First-principles data

InGaZnO₄ (amorphous, low density, 5.53 g/cm³), O atom (neighbours In at 2.07 Å (which has 6 O), In at 2.10 Å (5 O), In at 2.12 Å (5 O); 2.43 Å from the defect) at an O vacancy (charge +2; the missing O was bonded to 2 In, 1 Ga and 1 Zn; nearest metals Zn at 2.2 Å, In at 2.5 Å, In at 2.6 Å, Ga at 3.0 Å and Ga at 3.3 Å) by HSE06 ΔSCF on r2SCAN geometries (remark: not checked against measurements; a learned potential made the glass; includes a lasting rearrangement of the glass; without the cell's charged background, about 0.2 eV higher per unit of positive charge) => O 1s XPS binding energy shift vs. the mean over O atoms in the defect-free film -0.94 eV
glassy In₂O₃, O atom (of a hydroxyl; neighbours In at 2.13 Å (which has 6 O), In at 2.29 Å (6 O), In at 2.36 Å (6 O); H at 0.997 Å; 1.0 Å from the defect) at interstitial H (charge -1; as a hydroxyl; nearest metals In at 2.6 Å, In at 2.7 Å, In at 2.8 Å, In at 2.9 Å and In at 2.9 Å) by HSE06 ΔSCF on r2SCAN geometries (remark: a learned potential made the glass; it may ionize in a larger cell; metals trap two of the electrons, and in HSE06 such forms are almost never as stable as charge +1; includes a lasting rearrangement of the glass; without the cell's charged background, about 0.2 eV higher per unit of positive charge) => O 1s XPS binding energy shift vs. the mean over O atoms in the defect-free film 1.34 eV
SiO₂/GaN system (polar GaN orientations), O atom (bonded to 2 Si at 1.60 to 1.61 Å with an angle of 162°; 6.0 Å into the amorphous SiO2 from the interface at the N face (000-1) of GaN) in a stack by PBEsol ΔSCF on HSE06 geometries (remark: atoms' shifts narrowly missed their lab check; one small model of the interface) => O 1s binding energy shift relative to the average inside the amorphous SiO₂ -0.02 eV, ΔE_B(O 1s, initial state) relative to the amorphous SiO₂ interior mean -0.07 eV, electronic relaxation contribution to the O 1s BE shift from the average over interior oxygen atoms of the amorphous SiO₂ 0.05 eV
adsorbate-free W (110) facet, O atom (bonded to H and C, and to W of the surface) of intact adsorbed EtOH, surface coverage 0.88 nm⁻² by PBEsol ΔSCF on r2SCAN+rVV10 geometries (remark: not checked against measurements) => core-level O 1s binding-energy shift (relative to O bonded to H and C in gaseous EtOH, after adding the adsorbate-free surface's work function) -0.33 eV
amorphous La₂O₃ on an amorphous HfO₂ substrate, O atom (bonded to 3 Hf at 1.96 to 2.11 Å; 5.3 Å into the amorphous HfO2 from the interface) in a stack by HSE06 ΔSCF (remark: atoms' shifts narrowly missed their lab check; one small model of the interface; includes this model's interface dipole) => O 1s binding energy shift relative to the average inside the amorphous La₂O₃ 1.72 eV
glassy Ga₂O₃, O atom (neighbours Ga at 1.80 Å (which has 4 O), Ga at 1.82 Å (4 O), Ga at 2.34 Å (4 O); 3.01 Å from the defect) at an O vacancy (charge 0; the missing O was bonded to 3 Ga; nearest metals Ga at 1.1 Å, Ga at 1.7 Å, Ga at 2.6 Å, Ga at 3.1 Å and Ga at 3.5 Å) by r2SCAN ΔSCF (remark: not checked against measurements; a learned potential made the glass) => O 1s XPS binding energy shift vs. the mean over O atoms in the defect-free film -0.66 eV
amorphous In-Ga-Zn oxide (In:Ga:Zn = 5:1:6), O atom (of a hydroxyl; neighbours Zn at 2.09 Å (which has 5 O), In at 2.13 Å (6 O); H at 0.978 Å; 0.98 Å from the defect) at interstitial H (charge -1; as a hydroxyl; nearest metals In at 2.5 Å, In at 2.6 Å, Zn at 2.6 Å, Zn at 2.7 Å and In at 2.9 Å) by HSE06 ΔSCF on r2SCAN geometries (remark: a learned potential made the glass; it may ionize in a larger cell; metals trap two of the electrons, and in HSE06 such forms are almost never as stable as charge +1; includes a lasting rearrangement of the glass; without the cell's charged background, about 0.2 eV higher per unit of positive charge) => O 1s XPS binding energy shift vs. the mean over O atoms in the defect-free film 0.28 eV
a-InGaZnO (In:Ga:Zn = 1:3:2), O atom (neighbours Ga at 1.89 Å (which has 5 O), Zn at 1.97 Å (4 O), In at 2.02 Å (4 O); 3.06 Å from the defect) at an O vacancy holding two H (charge 0; as two H on metals; the missing O was bonded to 2 In, 1 Ga and 1 Zn; nearest metals In at 1.6 Å, Ga at 1.8 Å, Zn at 2.7 Å, In at 3.3 Å and Ga at 3.8 Å) by r2SCAN ΔSCF (remark: not checked against measurements; a learned potential made the glass; the structure isn't a minimum in HSE06; includes a lasting rearrangement of the glass) => O 1s XPS binding energy shift vs. the mean over O atoms in the defect-free film -0.43 eV